GGA-PBEsol run on rhombohedral HfScYMgO6 (R3), (0001)-plane biaxial strain: -2.4% finished: mean atomic volume = 11.7 A^3/atom
PET-OMat-S (machine-learned potential) run on LaAg2SnGe (I4mm) finished: formation energy = -0.46 eV atom⁻¹
GGA-PBEsol run on rhombohedral Ge7Si3 (R3m), (11-20)-plane biaxial strain: +1.6% finished: energy relative to the unstrained structure = 5.936 meV atom⁻¹, mean in-plane stress σ∥ (positive = tensile) = 2.658 GPa
HSE06 hybrid DFT run on tetragonal BeMgGe2P4 (I-4), (110)-plane biaxial strain: +2% finished: mean atomic volume = 20.2 A^3/atom